At the rev-vdW-DF2 level, solid C4H14B2Cl6N2Si2 (SMILES C[Si](C)(Cl)[NH+]1[B-](Cl)(Cl)[NH+]([Si](C)(C)Cl)[B-]1(Cl)Cl) (molecular crystal, space group Pbca, 4 formula units per primitive cell) shows a shortest intermolecular Cl···Cl distance of 3.49 angstrom and an intermolecular d_min(Cl···N) of 3.46 angstrom.